Computed values

According to harmonic transition-state theory on RPBE//rev-vdW-DF2, the elementary step WOCl4* → WOCl3* + Cl* on the Si termination of tetragonal WSi2(112) at 12.1 nm⁻² O precoverage (1.24 nm² cell) (remark: the surface itself rearranges; it may split as it lands; the barrier may be far too high, as the path may not begin at the reactant's lowest pose; the layer rearranges into a higher form than its reference, and a lower one may exist; may include a further rebuilding of the surface; a lower path, on which other bonds change too, may exist) has a log10 of the forward rate constant in s⁻¹ (200 °C) of -13.7, a log10 of the forward rate constant in s⁻¹ (300 °C) of -9.3 and a log10 of the forward rate constant in s⁻¹ (400 °C) of -6.2.

According to r²SCAN on r²SCAN+rVV10 geometries, an N atom (in NH2; bonded to 2 H, and to 2 Cu of the surface) of the adsorbed product of the step NH3 → NH2* + H* (NH3 dissociates at a bond to H) on Cu(110) (clean surface) (coverage 0.93 per nm²) (remark: the product may have lower forms) has a Bader charge of N (ground state) of -1.25 e, a Bader charge of N (with the core hole, counting its charge) of -1.26 e and an adsorbate's gain of Bader electrons with the core hole (which overstates the charge transfer) of 0.52.

According to harmonic transition-state theory on r²SCAN+rVV10//rev-vdW-DF2, the reaction AlH2(N(CH3)3)* → AlH(N(CH3)3)* + H* on Al/Cu-terminated θ-CuAl2(101) (remark: the same calculation in rev-vdW-DF2 missed its lab check on barriers) has a log10 of the forward rate constant in s⁻¹ (200 °C) of 12.4, a log10 of the forward rate constant in s⁻¹ (300 °C) of 12.6, a log10 of the forward rate constant in s⁻¹ (400 °C) of 12.7 and a log10 of the backward rate constant in s⁻¹ (300 °C, per site at unit coverages) of 9.1.

At the rev-vdW-DF2 level, the reaction Al(C2H5)Cl* → Al(C2H5)* + Cl* on Al-terminated D023-ZrAl3(110) (remark: this method missed its lab check) shows an activation barrier from the adsorbed reactant of 0.12 eV.

At the r²SCAN on HSE06 geometries level, an indium-on-phosphorus antisite (In_P) in InP (charge +3, spin 1/2, about Cs symmetry, nucleus: In with 4 P at 2.54 to 2.58 Å, 6.51 Å from the atom with the most spin, mean of 2 alike) (remark: this charge is never the stable one) shows a net spin on the atom (in its Voronoi cell) of 0.005 electrons.

At the PBEsol with a finer k-mesh on r²SCAN+rVV10 geometries level, a Pca2_1 Hf0.5Zr0.5O2(001) ferroelectric capacitor with RuAl(110) top and bottom electrodes in short circuit (8 cation planes thick, ordered alloy, CsCl-type RuAl strained to fit the film, abrupt single-domain model, polarization counted from cubic fluorite, with 1/2 H added for each outermost cation at its top interface, polarized away from the top interface) (remark: not checked against measurements; includes any change in the interface's reconstruction) shows an energy change from the stoichiometric interface (relative to H2 at 0 K, uncorrected) of -0.71 eV per H added.

According to HSE06 + one-dimensional multiphonon theory, N on Si's site next to Pt on Si's site in diamond cubic Si [Fd-3m] (net spin 0 μB at charge +1 and 1 μB at charge 0) (remark: one charge is never the lowest (negative U); from an extrapolated curve; other routes probably dominate; such values missed their lab check badly, and real capture can be far faster) has a direct multiphonon capture cross-section at 300 K (electron capture at charge +1) of 1.1e-20 cm², a direct multiphonon capture cross-section at 150 K (electron capture at charge +1) of 1.6e-22 cm², a direct multiphonon capture cross-section at 450 K (electron capture at charge +1) of 1.8e-19 cm², a direct multiphonon capture coefficient at 300 K (electron capture at charge +1) of 2.3e-13 cm³/s and an activation energy of the capture cross-section near 300 K (electron capture at charge +1) of 0.18 eV.

According to RPBE on r²SCAN geometries, Ag solute in TiSi2 [Cmcm] (rich limits set by the pure elements or spontaneous vacancies, ignoring other compounds) (remark: the same calculation in r2SCAN missed its lab check; this route is in doubt) has an equilibrium activation energy of diffusion by Ti vacancies, from its most stable site (Ti-rich) of 10.14 eV and an equilibrium activation energy of diffusion by Ti vacancies, from its most stable site (Si-rich) of 6.69 eV.

At the PBEsol ΔSCF on r²SCAN+rVV10 geometries level, a C atom (bonded to 3 H and Pt, and to Mo of the surface; one of 2 alike) of intact adsorbed Pt(MeCp)Me3 on bare Mo(110) (coverage 0.89 per nm²) (remark: not checked against measurements; partly dissociated, with a bond stretched by over 18%) shows a core-level C 1s binding-energy shift (relative to C bonded to 3 H and Pt in gaseous Pt(MeCp)Me3, after adding the adsorbate-free surface's work function) of -0.57 eV.

At the r²SCAN with a full core hole level, an O atom (neighbours Ga at 1.91 Å (which has 4 O), In at 2.25 Å (5 O), In at 2.26 Å (5 O), In at 2.53 Å (6 O); 3.18 Å from the defect) at an O vacancy (charge +2; the missing O was bonded to 2 In and 2 Ga; nearest metals Ga at 2.3 Å, In at 2.3 Å, Ga at 2.4 Å, In at 2.6 Å and Ga at 3.4 Å) in amorphous In-Ga mixed oxide with a molar In-to-Ga ratio of 3:1 (1 eV broadening, energy scale calibrated to ZnO's measured peak) (remark: such values missed their lab check; a learned potential made the glass; includes a lasting rearrangement of the glass) shows an onset of the O K-edge absorption (where the cross-section reaches 0.25 Mb) of 531.80 eV, a centroid of the O K-edge absorption (over 528 to 548 eV) of 537.86 eV, a peak energy of the O K-edge absorption (1st of 2 peaks) of 533.4 eV and a peak energy of the O K-edge absorption (2nd of 2 peaks) of 538.0 eV.

According to r2SCAN, interstitial Cl in Nb2N [P-31m] (Cl takes a site of N and pushes that atom out, under 1 bar each of HCl and H2, if no compound forms) (remark: not checked against measurements; the lowest interstitial has a host atom off its site, which may take a high barrier to reach; in the undisturbed crystal it would dissolve less, bind to vacancies more strongly and perhaps move faster) has a log10 of the solubility in Cl atoms per host atom (100 °C) of -68.4, a log10 of the solubility in Cl atoms per host atom (400 °C) of -40.3 and a log10 of the solubility in Cl atoms per host atom (800 °C) of -27.1.

According to PBEsol ΔSCF on r²SCAN+rVV10 geometries, an Al atom (in AlCl2; bonded to 2 Cl, and to 2 Ge of the surface) of the adsorbed product of the step AlCl3 → AlCl2* + Cl* on bare Ge(100), with buckled dimers (p(2×2)) (coverage 0.78 per nm²) (remark: its lab check passed, but had no case like this; its calibration, in a metal, may not carry over; the product may have lower forms) has a core-level Al 2p3/2 binding energy (from the vacuum level of the adsorbate-free surface, calibrated to one measured line) of 78.18 eV.